DFT results

Rb$_3$La$_3$S$_3$Te$_2$Se (space group Cm) was studied in hybrid DFT (HSE06), where its calculated E$_g$ equals 2.7 eV.
ZnMg$_4$Se$_2$Te$_3$ (space group I$\bar{4}$m2) was studied in DFT (r2SCAN), where its calculated density equals 3.943 g/cm³, its average nearest-neighbor distance ⟨d$_{NN}$⟩ equals 2.638 Å, its length of lattice vector a equals 4.378 Å and its avg. NN distance at the Mg site (4 neighbors) equals 2.687 Å.